Computed values

Within r2SCAN, an O atom (neighbours Ga at 1.97 Å (which has 4 O), Zn at 2.03 Å (5 O), In at 2.09 Å (5 O), In at 2.33 Å (4 O); 2.39 Å from the defect) at an O vacancy (charge 0; the missing O was bonded to 1 In, 2 Ga and 1 Zn; nearest metals In at 1.6 Å, Zn at 2.0 Å, Ga at 2.3 Å, Ga at 2.5 Å and Ga at 2.8 Å) in amorphous-phase InGaZnO₄ (remark: not checked against measurements; a learned potential made the glass; with the core hole its sign may differ) is found to have an O 1s binding energy shift in the initial-state approximation, relative to the O mean in the pristine film of 0.10 eV and an O 1s BE shift (initial state only, same atom, defective minus pristine) of 0.74 eV.
An O atom (neighbours Ga at 1.82 Å (which has 4 O), In at 2.06 Å (4 O), In at 2.24 Å (5 O); 3.21 Å from the defect) at an O vacancy (charge +2; the missing O was bonded to 2 Ga and 1 Zn; nearest metals Zn at 2.1 Å, Ga at 2.7 Å, Ga at 2.9 Å, Ga at 3.3 Å and Ga at 3.3 Å) in amorphous In-Ga-Zn-O (In:Ga:Zn = 1:2:1) was studied in r2SCAN (remark: not checked against measurements; a learned potential made the glass; includes a lasting rearrangement of the glass; without the cell's charged background, about 0.2 eV higher per unit of positive charge; with the core hole its sign may differ), where its O 1s binding energy shift in the initial-state approximation, relative to the O mean in the pristine film equals -0.48 eV and its O 1s BE shift (initial state only, same atom, defective minus pristine) equals -0.66 eV.